Calculated properties

the gas-phase ion-pair formation e⁻ + H2 → H⁺ + H⁻ + e⁻ (parent molecule: hydrogen) was studied in PBE0-D3(BJ)//ωB97X-D3(BJ) (remark: not checked against measurements), where its thermochemical threshold at 0 K equals 17.30 eV.